## YTlO3 [R32]
GGA-PBE results
Θ_D (elastic): 305.6 K

## KSbO3 (potassium metaantimonate) [Pm-3m, No. 221], under an applied pressure of 2 GPa
GGA-PBEsol results
Θ_D (elastic): 657.1 K

## SnGe4Si7 [Cm]
SevenNet-0 (machine-learned potential) results
Θ_D (elastic): 342.0 K

## Al1 N3 Sc2 [Immm, No. 71]
r²SCAN results
Θ_D (elastic): 936.5 K